DFT results

V3GaO8 (Cm), -1.2% uniaxial strain along [010] / r²SCAN / cell volume per atom 11.2 A^3/atom
CdHgS2 (P-4m2), at 2 GPa / HSE / lowest zone-center optical phonon frequency (negative if imaginary) 25.37 cm^-1
trigonal Hg₂ZnSSe₂ (No. 156) / TM (remark: doubtful: it includes the strain energy of another functional's geometry) / E_f -0.26 eV/atom
Ca2SnS3 (P-3m1) / r²SCAN / lattice constant a 4.061 Å / unit-cell edge length c 10.05 Å / crystallographic density D_x 3.413 g/cc / mean nearest-neighbour distance 2.868 Å
monoclinic ordered Al₀.₇₅Ga₀.₂₅Te₀.₅Se₀.₂₅S₀.₂₅ (No. 8) / HISS / theoretical band gap E_g 1.98 eV
tetragonal ordered InP₀.₂₅As₀.₅Sb₀.₂₅ (No. 82) / GGA-PBEsol / theoretical band gap E_g 0.00 eV
tetragonal Co₂ZrGe₂ (No. 139) / WC / D(E) averaged from about 0.4 eV below to about 0.4 eV above E_F 0.709 states/eV per atom
orthorhombic MgZrNi₂ (No. 71) / PBEsol+DMFT / largest lasting magnetic moment of any d shell in the paramagnetic regime 0.091 μB / instantaneous d-shell moment (maximum over sites) 0.993 μB / m*/m_band 1.231
trigonal RuAl₅ (No. 164) / OFR2 / cell volume per atom 15.3 A^3/atom
cubic SrCaAuAs (No. 216), lattice parameters set to SrCaAuSb values / evGW0@r2SCAN / theoretical smallest direct gap 0.726 eV
orthorhombic ordered Rb₀.₅Li₀.₅Br (No. 71), at p = 3 GPa / GGA-PBEsol (remark: without LO-TO splitting) / highest-frequency Γ mode without LO–TO splitting 427 cm^-1
monoclinic Mo₂WRu₃Ni₆ (No. 12), under biaxial strain of -3.6% in the (001) plane / r²SCAN / lattice constant a 8.808 Å / length of lattice vector b 4.950 Å / unit-cell edge length c 6.533 Å / crystallographic density D_x 12.03 g/cc / mean nearest-neighbour distance 2.474 Å / shortest bond length from Ru to its first coordination sphere 2.475 Å
InGaAsSb (Pmn21) / LDA / theoretical band gap E_g 0.00 eV
cubic CdAg₅ (No. 216) / GGA-PBEsol / crystallographic density D_x 9.835 g/cc / mean nearest-neighbour distance 2.843 Å / lattice constant a 7.607 Å / average distance from the Cd site to its 16 nearest neighbors 3.189 Å
Ru3ZnAl4 (Pmmm) / HSE (remark: doubtful: it includes the strain energy of another functional's geometry) / E_f -0.74 eV/atom
monoclinic Cs₂RbBr₃F₆ (No. 12) / r²SCAN / cell volume per atom 29.7 A^3/atom